1. In-Ga-O in the amorphous phase (In:Ga at. ratio 1:2), Ga atom (bonded to 4 O at 1.83 to 1.89 Å), defect-free, quenched sample 5: LAK on r2SCAN geometries (remark: such values missed their lab check; a learned potential made the glass; the sign means little, as η is near 1) ⁷¹Ga QCC (C_Q) -18.0 MHz